Simulation summary

formula	space group	case	theory	calculated band gap [eV]
rhombohedral CrV4	No. 166	ε_[0001] = -2%, uniaxial	DFT (PBEsol)	0.00